Calculated properties

| crystal | space group | system | theory | static dielectric constant |
|---|---|---|---|---|
| NaC9H7O7 | P-1 | -1.5% uniaxial strain along [001] | r²SCAN+D3(BJ) | 4.4 |